Computed values

Crystal & Symmetry & Case & Method & Remark & Result \\
\hline
gaseous InH(OMe) & - & name: hydrido(methoxo)indium & B2GP-PLYP-D3(BJ)//ωB97X-D3(BJ) & not checked against measurements & vertical ionisation energy (VIE) 7.89 eV; adiabatic ionization energy 6.95 eV; vertical first electron affinity 1.33 eV; electron affinity (adiabatic) 1.80 eV; vertical detachment energy (VDE) of the anion 2.11 eV \\
InMe3 adsorbed on TiN(111), with a full layer of O in the places of the next N, and H on one O in three & - & coverage 1.08 per nm², intact & rev-vdW-DF2 & an idealized termination & shortest adsorbate–surface In–O distance 2.40 Å \\
diamond cubic Si & Fd-3m & interstitial Ta, net spin 1 μB at charge 0 and 0 μB at charge -1 & DFT-HSE06 & such values missed their lab check & ΔE_rel at q = 0, initial geometry q = -1 0.08 eV; electron–phonon coupling strength (Huang–Rhys factor) in charge state 0, from the geometry of charge state -1 3.3; energy of the effective phonon mode at charge 0, 1D configuration coordinate for the 0/-1 transition 24 meV; ΔE_rel at q = -1, initial geometry q = 0 0.07 eV; electron–phonon coupling strength (Huang–Rhys factor) in charge state -1, from the geometry of charge state 0 2.9; energy of the effective phonon mode at charge -1, 1D configuration coordinate for the 0/-1 transition 25 meV \\
wurtzite aluminum nitride & - & B interstitial & DD-RSH-CAM & a lower state may be missing; this method missed its lab check & transition level ε(0/+) measured from the VBM 4.63 eV; transition level ε(0/+) measured down from the CBM 1.77 eV; transition level ε(-/0) measured from the VBM 5.08 eV; transition level ε(-/0) measured down from the CBM 1.32 eV; transition level ε(2-/-) measured from the VBM 5.66 eV; transition level ε(2-/-) measured down from the CBM 0.73 eV \\
polar orthorhombic (Pca21) Hf0.5Zr0.5O2 with Gd on 3.12% of the cation sites and F on 1.56% of the anion sites & - & stress-free, one quasi-random Zr16Hf15GdO63F cell, lowest unconstrained path found for polarization reversal in 32 formula units & HSE06 on r2SCAN+rVV10 geometries & not checked against measurements & ferroelectric switching barrier 65.3 meV per formula unit \\
gaseous V(SH)⁻ & - & quartet, anion of: (sulfanyl)vanadium & ωB97X-D3(BJ) & - & d(V–S) 2.408 Å \\
H adatom on the Ir(111) surface with an initial CH areal density of 7.8 nm⁻² & - & A = 1.03 nm² & rev-vdW-DF2 & this method missed its lab check on clean surfaces & E_f [reference species: H2(g)] -0.34 eV; change in adsorption energy relative to the clean surface (positive = weaker binding) 0.16 eV \\
gaseous Ir(CO)2 & - & name: dicarbonyliridium & r2SCAN-D4//ωB97X-D3(BJ) & not checked against measurements; a ground state's spin is unsure; the ion may have a lower form & adiabatic ionization energy 8.51 eV \\
the Σ5 (310)[001] symmetric tilt grain boundary in bcc Nb & - & - & DFT-PBEsol & the same calculation in r2SCAN missed its lab check & GB energy 1.245 J/m^2 \\
amorphous In-Ga-Zn oxide (In:Ga:Zn = 3:1:2) & - & In atom (bonded to 5 O; 3.86 Å from the defect) at interstitial H (charge +1; as a hydroxyl; nearest metals In at 2.6 Å, In at 2.7 Å, Ga at 2.9 Å, In at 3.0 Å and Ga at 3.1 Å) & DFT-r2SCAN & not checked against measurements; a learned potential made the glass; without the cell's charged background, about 0.2 eV higher per unit of positive charge; with the core hole its sign may differ & initial-state In 1s core-level binding energy shift relative to the In average in the defect-free film 0.03 eV; In 1s binding energy shift in the initial-state approximation, relative to the same atom without the defect 0.04 eV \\
non-crystalline SiO2 with 4.1 surface OH groups per square nanometer & - & reaction [CH3O3S]* + MoO2Cl2 → Cl* + [CH3O3S]MoO2Cl at a full inhibitor layer of methanesulfonic acid (bound by MeSO3H + OH* → CH3SO3* + H2O; 3.4 per nm²), 1.45 nm² supercell, gas pressure 10 Pa & transition-state theory on rev-vdW-DF2//r2SCAN+rVV10 & not checked against measurements; an unconfirmed saddle; one patch of a glass that a learned potential made; the slab has a lower form; with estimated vibrations & base-10 logarithm of the per-site net rate in s⁻¹ at 250 °C, assuming no competing reactions -11.8; base-10 logarithm of the per-site net rate in s⁻¹ at 400 °C, assuming no competing reactions -9.2; base-10 logarithm of the per-site net rate in s⁻¹ at 550 °C, assuming no competing reactions -7.5 \\
4H-silicon carbide & - & Al–C defect pair (Al(Si)–C(i)), 4H polytype, charge state -1, point group Cs & HSE06 at r2SCAN's lattice & - & C-C bond distance at the defect site 1.343 Å \\